First-principles data

r2SCAN meta-GGA gives nickel at the silver position (Ni_Ag) in cubic AgBC₄N₄ [P4̄3m] (1 in 4) a net μ_spin per cell of 1 Bohr magnetons and a largest local spin magnetic moment μ_spin of 1.005 Bohr magnetons.

r2SCAN meta-GGA gives Li substituting for Ga in Ca2Pd3GaGe4 [P-4m2] (1 in 4) an electronic DOS in a window of about ±0.4 eV centered on the Fermi energy of 0.388 states/eV per atom.

r2SCANh predicts that tetragonal SnHgCuAgS₄ [I4̄] has a theoretical width of the largest electronic gap close to EF of 0.702 eV and a theoretical energy gap between occupied and unoccupied states of 0.702 eV.

DFT (PBEsol) gives a neutral chromium antisite on the thallium site (Cr_Tl) in rhombohedral CrTlF₆ [R3̄] (32-atom cell, from the pure elements) a ΔEf of -2.73 eV.

HSE06 hybrid DFT gives tetragonal ZnTi₂Zr₃(110) surface [P4/mmm] (4.3 Å film) an electronic DOS in a window of about ±0.2 eV centered on the Fermi energy of 0.703 states/eV per atom.

rVV10 predicts that a 2D form of rhombohedral Bi₂PoSe₂ [R3m] (1 layer) (remark: doubtful) has an IP of 6.03 eV.

r2SCAN meta-GGA predicts that indium at the rhodium position (In_Rh) in orthorhombic RhSr₂BaO₅ [Immm] (1 in 4) (remark: doubtful) has an electronic DOS in a window of about ±0.4 eV centered on the Fermi energy of 0.250 states/eV per atom, a spin polarization P close to the Fermi level of -70.58 %, a net μ_spin per cell of 4 Bohr magnetons and a largest local spin magnetic moment μ_spin of 0.959 Bohr magnetons.

HSE06 hybrid DFT gives monoclinic NbVO₄(001) surface [P2/c] (10.0 Å film) an E_surf of 1.31 J m-2.

r2SCAN meta-GGA predicts that Ba2Sr2Se3Te [Pmmm] has a mean interatomic distance between strontium and its 6 nearest neighbouring atoms of 3.298 Å.

MACE-MPA-0 (machine-learned potential) predicts that Ca4AuSnN2 [Amm2] has a volume per atom of 21.1 Å^3/atom.

DFT (PBEsol) gives trigonal AlBaAsPO₈ [P3m1] a theoretical VBM–CBM gap of 0.00 eV.

DFT-LDA predicts that monoclinic Te₄AsP₃S₂ [Cm] (remark: doubtful) has an electron effective mass m* of 0.09 m₀.

r2SCAN meta-GGA predicts that rhombohedral AlZn₂AgSc₄(101̄0) surface [R3̄m] (5.5 Å film) has an E_surf of 1.47 J m-2.

DFT-LDA predicts that a neutral strontium vacancy (V_Sr) (8-fold site) in orthorhombic SnGa₂Sr₅ [Fmmm] (32-atom cell) has an electronic DOS in a window of about ±0.4 eV centered on the Fermi energy of 0.766 states/eV per atom.

r2SCAN+D3(BJ) predicts that orthorhombic NbScB₃ [Cmcm] has an electronic DOS in a window of about ±0.2 eV centered on the Fermi energy of 0.279 states/eV per atom.

r2SCAN meta-GGA gives antimony at the tin position (Sb_Sn) in rhombohedral ordered Sn₀.₂₅Ge₀.₇₅Te [R3m] (1 in 4) a theoretical energy gap between occupied and unoccupied states of 0.000 eV.

r2SCAN meta-GGA predicts that molybdenum at the tungsten position (Mo_W) in cubic Cr₄WSc [F4̄3m] (25% Mo) has a unit-cell edge length a of 6.885 Å, an average bond length at the dopant site (16 nearest neighbors) of 2.889 Å and a relative change in mean atomic volume of 0.090 %.

SCAN gives rhombohedral ordered Mg₀.₂Cd₀.₈Se₀.₄Te₀.₆(112̄0) surface [R3m] (8.9 Å film) an IP of 5.76 eV.

r2SCAN+SOC gives cubic Sr₂P(001) surface [Fd3̄m] (12.5 Å film) an electron work function of 2.68 eV.

r2SCAN+rVV10 predicts that monoclinic SnSe [P2₁/m] has a mean interlayer spacing ⟨d⟩ of 5.835 Å.

DFT (PBEsol) predicts that cadmium at the indium position (Cd_In) (14-fold site) in tetragonal In₄AgY₅ [P4/mmm] (1 in 16) has an energy of substitution of 0.39 eV.

BLYP+D3(BJ) predicts that a 2D form of GaSe has an IP of 5.30 eV.

r2SCAN+D3(BJ) gives a 2D form of monoclinic MnPbBr₄ [P2/m] (1 layer) an IP of 6.78 eV.

HSE06 hybrid DFT gives germanium at the silicon position (Ge_Si) (site 2 of 11) in orthorhombic ordered Sn₀.₀₆₂₅Si₀.₉₃₇₅ [Pmm2] (1 in 30) a theoretical width of the largest electronic gap close to EF of 0.849 eV and a theoretical energy gap between occupied and unoccupied states of 0.849 eV.